We ran hybrid DFT (HSE06) on AlAuTa2 (space group P4/mmm, No. 123) and found that its elastic stiffness constant C13 is 134.7 GPa, its elastic stiffness constant C33 is 275.6 GPa, its elastic stiffness constant C44 is 120.6 GPa, its Poisson's ratio from the Hill-averaged bulk and shear moduli is 0.313, its aggregate compressional wave velocity VP is 4.506 km/s and its vt (polycrystal) is 2.349 km/s.

When AgGa2Sc (space group P4/mmm, No. 123) is calculated with DFT-PBEsol, the elastic stiffness constant C13 is 72.74 GPa, the elastic stiffness constant C33 is 140.2 GPa, the elastic stiffness constant C44 is 57.48 GPa, the Poisson's ratio from the Hill-averaged bulk and shear moduli is 0.288, the aggregate compressional wave velocity VP is 4.680 km/s and the vt (polycrystal) is 2.555 km/s.

We ran DFT-PBEsol on AgAu2Zn (space group P4/mmm, No. 123) and found that its elastic stiffness constant C13 is 140.0 GPa, its elastic stiffness constant C33 is 153.3 GPa, its elastic stiffness constant C44 is 55.32 GPa, its Poisson's ratio from the Hill-averaged bulk and shear moduli is 0.413, its aggregate compressional wave velocity VP is 3.499 km/s and its vt (polycrystal) is 1.348 km/s.

When F6LiNaSn2 (space group R3, No. 146) is calculated with DFT (r2SCAN) (remark: doubtful), the elastic stiffness constant C13 is 11.55 GPa, the elastic stiffness constant C33 is 30.92 GPa, the elastic stiffness constant C44 is 8.51 GPa, the Poisson's ratio from the Hill-averaged bulk and shear moduli is 0.324, the aggregate compressional wave velocity VP is 2.930 km/s and the vt (polycrystal) is 1.495 km/s.

We ran DFT-PBEsol on Hf2Zr3VN6 (space group P-62m) and found that its elastic stiffness constant C13 is 130.5 GPa, its elastic stiffness constant C33 is 551.9 GPa, its elastic stiffness constant C44 is 114.7 GPa, its highest spin magnetic moment among all atomic sites is 0.402 μ_B, its Poisson's ratio from the Hill-averaged bulk and shear moduli is 0.260 and its aggregate compressional wave velocity VP is 7.027 km/s.

We ran rev-vdW-DF2 on InSe3Y (space group R3m, No. 160) and found that its elastic stiffness constant C13 is 17.47 GPa, its elastic stiffness constant C33 is 48.55 GPa, its elastic stiffness constant C44 is 12.89 GPa and its Poisson's ratio from the Hill-averaged bulk and shear moduli is 0.282.

We ran DFT-PBEsol on AlInN3Sc (space group P3m1, No. 156) and found that its elastic stiffness constant C13 is 99.90 GPa, its elastic stiffness constant C33 is 439.2 GPa, its elastic stiffness constant C44 is 112.4 GPa, its Poisson's ratio from the Hill-averaged bulk and shear moduli is 0.251, its aggregate compressional wave velocity VP is 8.045 km/s and its vt (polycrystal) is 4.639 km/s.

When InN2Sc (space group I-42d, No. 122) is calculated with DFT-PBEsol, the elastic stiffness constant C13 is 126.8 GPa, the elastic stiffness constant C33 is 176.9 GPa, the elastic stiffness constant C44 is 68.52 GPa, the Poisson's ratio from the Hill-averaged bulk and shear moduli is 0.359, the aggregate compressional wave velocity VP is 6.158 km/s and the vt (polycrystal) is 2.888 km/s.

We ran DFT-PBEsol on InSiP (space group R3m) and found that its elastic stiffness constant C13 is 36.70 GPa, its elastic stiffness constant C33 is 158.1 GPa, its elastic stiffness constant C44 is 32.61 GPa, its Poisson's ratio from the Hill-averaged bulk and shear moduli is 0.269, its Vickers hardness (empirical model) is 5.948 GPa and its aggregate compressional wave velocity VP is 5.513 km/s.

When Zr2WIn (space group P4/mmm) is calculated with DFT (r2SCAN), the elastic stiffness constant C13 is 100.1 GPa, the elastic stiffness constant C33 is 151.3 GPa, the elastic stiffness constant C44 is 56.57 GPa, the Poisson's ratio from the Hill-averaged bulk and shear moduli is 0.319, the aggregate compressional wave velocity VP is 4.529 km/s and the vt (polycrystal) is 2.335 km/s.

When SSc2Se (space group R3m, No. 160) is calculated with DFT-PBEsol, the elastic stiffness constant C13 is 72.36 GPa, the elastic stiffness constant C33 is 177.0 GPa, the elastic stiffness constant C44 is 68.19 GPa, the Poisson's ratio from the Hill-averaged bulk and shear moduli is 0.260, the aggregate compressional wave velocity VP is 6.212 km/s and the vt (polycrystal) is 3.539 km/s.

We ran DFT-PBEsol on NbAu3 (space group P4/mmm) and found that its elastic stiffness constant C13 is 167.5 GPa, its elastic stiffness constant C33 is 233.2 GPa, its elastic stiffness constant C44 is 69.74 GPa, its Poisson's ratio from the Hill-averaged bulk and shear moduli is 0.380, its aggregate compressional wave velocity VP is 3.859 km/s and its vt (polycrystal) is 1.697 km/s.

We ran DFT-PBEsol on AlNaS2 (space group R-3m, No. 166) and found that its elastic stiffness constant C13 is 27.19 GPa, its elastic stiffness constant C33 is 104.9 GPa, its elastic stiffness constant C44 is 33.28 GPa, its Poisson's ratio from the Hill-averaged bulk and shear moduli is 0.229, its aggregate compressional wave velocity VP is 6.677 km/s and its vt (polycrystal) is 3.959 km/s.

We ran DFT-PBEsol on Cd2SnTi (space group P4/mmm, No. 123) and found that its elastic stiffness constant C13 is 63.67 GPa, its elastic stiffness constant C33 is 125.5 GPa, its elastic stiffness constant C44 is 44.54 GPa, its direction-averaged ωp is 4.340 eV, its intraband plasma frequency ωp (E ∥ ab) is 4.491 eV and its c-axis Drude plasma frequency is 4.021 eV.

When AsN6Sb (space group R3, No. 146) is calculated with BLYP+D3(BJ)+SOC, the elastic stiffness constant C13 is 50.33 GPa, the elastic stiffness constant C33 is 353.3 GPa, the elastic stiffness constant C44 is 65.00 GPa, the Poisson's ratio from the Hill-averaged bulk and shear moduli is 0.300, the aggregate compressional wave velocity VP is 5.724 km/s and the vt (polycrystal) is 3.058 km/s.

We ran SG4 on BaHIO (space group P63mc, No. 186) and found that its elastic stiffness constant C13 is 12.57 GPa, its elastic stiffness constant C33 is 55.46 GPa, its elastic stiffness constant C44 is 3.05 GPa and its Poisson's ratio from the Hill-averaged bulk and shear moduli is 0.366.